Simulation summary

With DFT (PBE), we obtain for the (001) surface of pyrite-type CdS2 (Pa-3) (15.7 Å film) (remark: doubtful: the k-points may have missed a band edge, or a crossing of bands) an electron affinity of 3.7 eV.
Calculations on a sheet of GaNbS2Se2 (Pm) (1 layer) with DFT-LDA (remark: doubtful) yield an electron affinity of 5.5 eV.
Calculations on a 2D sheet of Bi3SbS3Te3 (No. 6) (1 monolayer) with PBE+D3(BJ) (remark: doubtful) yield an electron affinity of 4.7 eV.
With optB86b-vdW, we obtain for the (11-20) surface plane of InN (indium nitride) (9.0-Å-thick slab) an electron affinity of 5.2 eV. Experiment gives InN (P63mc) an electron affinity of 5.8 eV.
Calculations on the (11-20) surface plane of GaAlAsSb (No. 156) (6.2-Å-thick slab) with DFT (PBE) yield an electron affinity of 4.6 eV.
Calculations on a (100)-oriented film of TiO2 (titanium dioxide) (film thickness ~9 Å) with DFT (PBE) yield an electron affinity of 5.3 eV.
Calculations on a 2D sheet of Bi2Sb2S3Te3 (No. 8) (1 monolayer) with SCAN yield an electron affinity of 4.7 eV.
With DFT (PBEsol), we obtain for the (10-10) surface plane of ZrSiC2 (No. 186) (14.2-Å-thick slab) an electron affinity of 3.0 eV.
With PBE+D3(BJ), we obtain for a 2D sheet of Sb2Se3 (antimony selenide) (No. 62) (N = 3 layers) an electron affinity of 4.2 eV. As measured, Sb2Se3 (Pnma) has an electron affinity of 4.15 eV.
Calculations on a neutral Sn-on-S antisite (Sn_{S}) in a sheet of SnS2 (tin disulfide) (36-atom host supercell) with AM05 (remark: doubtful) yield an electron affinity of 5.3 eV.
With DFT (PBE), we obtain for the (11-20) surface plane of RbScO2 (No. 194) (4.9-Å-thick slab) an electron affinity of 1.2 eV.
With HSE06+D3(BJ), we obtain for the (11-20) surface plane of Na6SbBi (No. 187) (13.6-Å-thick slab) an electron affinity of 3.3 eV.
Calculations on the (0001) surface plane of CaMg2Sb2 (No. 164) (15.2-Å-thick slab) with DFT (PBE) yield an electron affinity of 2.8 eV.
With DFT-LDA, we obtain for a sheet of ScAgP2S6 (P-31c) (2 layers) an electron affinity of 4.3 eV.
With DFT (PBE), we obtain for the (010) surface plane of SnGeS2 (No. 8) (5.9-Å-thick slab) an electron affinity of 4.0 eV.
Calculations on the (11-20) surface plane of InGaS3 (No. 161) (12.7-Å-thick slab) with DFT (PBEsol) yield an electron affinity of 5.2 eV.
With HSE06@PBE, we obtain for the (10-10) surface plane of NaBaP (No. 189) (6.8-Å-thick slab) an electron affinity of 1.9 eV.
Calculations on a 2D sheet of SnPtS2Se2 (No. 12) (N = 2 layers) with DFT (PBE) yield an electron affinity of 5.0 eV.
Calculations on the (001) surface plane of alpha-cristobalite silica (7.0-Å-thick slab) with hybrid DFT (HSE06) yield an electron affinity of 4.0 eV. In the lab, SiO2 (amorphous) shows an electron affinity of 0.9 eV (298 K).
With PBE+D3(BJ), we obtain for the (010) surface plane of SnGeO4 (No. 65) (13.1-Å-thick slab) an electron affinity of 6.6 eV.
With DFT (PBE), we obtain for the (100) surface plane of CsLiTeO4 (No. 82) (6.0-Å-thick slab) an electron affinity of 2.7 eV.
Calculations on the (100) surface plane of Ta2O5 (tantalum pentoxide) (No. 59) (9.6-Å-thick slab) with DFT (PBE) yield an electron affinity of 3.7 eV. As measured, Ta2O5 (phase not stated) has an electron affinity of 3.3 eV.
With hybrid DFT (HSE06), we obtain for the (110) surface plane of Pb2OFCl (No. 67) (10.6-Å-thick slab) an electron affinity of 2.6 eV.
With DFT (r2SCAN), we obtain for the (100) surface plane of TiWO5 (No. 31) (7.6-Å-thick slab) an electron affinity of 4.7 eV.